Simulation summary

crystal	space group	system	theory	remark	result	observed
monoclinic NiPSe$_3$	C2/m, No. 12	-	r2SCAN+rVV10	-	density ρ 5.05 g/cc; energy above the convex hull of competing phases -41 meV atom⁻¹; cohesive energy E$_c$ 3.59 eV/atom	-
Pb2LaMo3O12	P-1	-	r2SCAN+U	-	modulus of elasticity in shear 21 GPa; Young's modulus (Y) 58 GPa	-
cubic BaInNb$_2$O$_6$ (barium indium niobium oxide)	Fm-3m, No. 225	-	r2SCAN, from the Fermi surface	-	mean plasma frequency 3.79 eV	-
YAuS2	R-3m	-	hybrid DFT (HSE06)	-	calculated smallest direct gap 3.57 eV; bandgap calculated with spin–orbit coupling (SOC) 2.65 eV	-
double perovskite Sr$_2$CoTeO$_6$	-	-	r2SCAN+U	-	modulus of elasticity in shear 57 GPa; Young's modulus (Y) 151 GPa	-
hexagonal CaAs$_2$O$_6$	P6$_3$/mcm, No. 193	(10-12) slab	DFT (r2SCAN)	-	surface energy σ 1.02 J/m2	-
rhombohedral VW$_3$Se$_5$S$_3$	R3m, No. 160	-	hybrid DFT (HSE06)	-	calculated E$_{gap}$ 0.00 eV	-
FeBe4Al	F-43m	-	DFT (PBEsol)	-	maximum local moment m$_{max}$ 0.67 μB; J$_s$ 0.16 T; spin polarization ratio at the Fermi energy (absolute value) 58 %; magnetic energy difference ΔE = E$_{other}$ − E$_{FM}$ (lowest-energy other order) 7 meV per magnetic atom	-
monoclinic Y-Nb-Ru compound Y$_2$NbRu$_2$	C2/c, No. 15	-	r2SCAN with the coupling to phonons	-	Sommerfeld constant γ from r2SCAN 14.79 mJ/(mol K²)	-
tetragonal BaSr4MgSiTe4	No. 129	temperature: 300	Boltzmann equation in PET-MAD, on a structure that the potential relaxed and DFT didn't	-	average lattice thermal conductivity at room temperature from the Boltzmann transport equation with a machine-learned potential 4.75 W/(m K); largest principal value of the lattice thermal conductivity tensor at room temperature (machine learning interatomic potential, phonon BTE) 6.22 W/(m K); lowest directional lattice thermal conductivity at room temperature from the Boltzmann transport equation with a machine-learning interatomic potential 1.79 W/(m K); ratio of κ$_L$ along the most conductive direction to that along the least conductive at room temperature (Boltzmann transport, ML interatomic potential) 3.48; MLIP-BTE average κ$_{lat}$ at room temperature with no isotope scattering 4.85 W/(m K); MLIP-predicted mean relative line width of the phonon modes at room temperature from the Peierls-Boltzmann equation 1.23 %	-
orthorhombic BaCaZnTe$_3$ (barium calcium zinc telluride)	Pnma, No. 62	-	DFT (r2SCAN)	-	density ρ 5.11 g/cc; energy above the convex hull of competing phases 25 meV atom⁻¹; cohesive energy E$_c$ 3.58 eV/atom	-
ZrTa2N	P4/nmm	-	DFT (r2SCAN)	-	net spin moment 0.00 μB/atom	-
MgAlAsSe	Pmm2	-	hybrid DFT (HSE06)	-	formation energy -0.99 eV/atom	-
tetragonal Al$_2$WO$_6$ (aluminum tungsten oxide)	P4$_2$/mnm, No. 136	temperature: 300, mass of: W, mass: 27.0	Boltzmann equation in r2SCAN, with W's mass set to 27	-	off-diagonal share of the phonon thermal conductivity at room temperature from r2SCAN Boltzmann transport with one atomic species assigned a different mass 4.50 %; relative weight of four-phonon processes in the scattering of heat-conducting phonons at room temperature after changing the mass of one atomic species (r2SCAN Boltzmann transport) 4.0 %; phonon MFP at 50% κ$_L$ accumulation at room temperature from the r2SCAN BTE with the atomic mass of one element modified 30.8 nm; κ$_L$ along a at room temperature (BTE, r2SCAN, one element's mass modified) 20.63 W/(m K); b-axis lattice thermal conductivity at room temperature (BTE, r2SCAN) with the atomic mass of one element changed 20.63 W/(m K); c-axis lattice thermal conductivity at room temperature from the Boltzmann transport equation in r2SCAN with the atomic mass of one element altered 21.93 W/(m K)	-
tetragonal Ca$_2$Cu$_3$O$_4$Cl$_2$	I4/mmm, No. 139	carriers: holes	HSE06 with spin-orbit coupling where it matters, averaged at 300 K	without spin-orbit coupling	average hole effective mass (HSE06) 1.08 m0	-
alpha-TiNBr	Pmmn	-	r2SCAN+rVV10	-	net spin moment 0.00 μB/atom	-
chalcopyrite-type CuPN$_2$	-	temperature: 300	hybrid DFT (HSE06)	-	lattice part of the thermal conductivity parallel to c at room temperature (Boltzmann transport theory, HSE06 hybrid DFT) 21.28 W/(m K)	-
hexagonal Hf$_2$BTe	P6$_3$/mmc, No. 194	-	Meep, on r2SCAN	-	extinction ratio of the wire grid at 365 nm 25.5 dB; WGP transmittance at 365 nm 67 %	-
trigonal Pb$_3$BiNiNb$_3$O$_{13}$	P3$_1$, No. 144	-	DFT (r2SCAN)	-	formation energy -2.13 eV/atom	-
monoclinic Sr-Cu-Zn compound SrCu$_4$Zn$_2$	P2$_1$/c, No. 14	-	DFT (r2SCAN)	-	r2SCAN full-QHA average linear CTE at room temperature 23.0 ppm/°C; fraction of the positive contribution to thermal expansion canceled by modes with negative Grüneisen parameters at room temperature (r2SCAN) 0.00 %	-
CuNb2O6	Pbcn	-	r2SCAN+U	-	density ρ 5.63 g/cc; energy above the convex hull of competing phases -3 meV atom⁻¹	CuNb2O6 (phase not stated): density = 5.6 g/cm³
rhombohedral ThOBr$_2$	R3m, No. 160	-	hybrid DFT (HSE06)	-	calculated smallest direct gap 4.17 eV	-
monoclinic YCu$_2$ScTe$_4$ (yttrium copper scandium telluride)	P2/m, No. 10	-	DFT (r2SCAN)	-	r2SCAN λ$_{ep}$ at 0.1 e⁻/atom doping 0.32; r2SCAN logarithmically averaged phonon energy ħω_log with 0.1 added electrons per atom 8.7 meV; r2SCAN superconducting transition temperature from anisotropic theory with 0.1 added electrons per atom 0.1 K; r2SCAN superconducting T$_c$ for n-type doping of 0.1 electrons/atom 0.0 K	-
Ba5Zr2Ti2NbN10	P4	-	r2SCAN+rVV10	-	net spin moment 0.00 μB/atom	-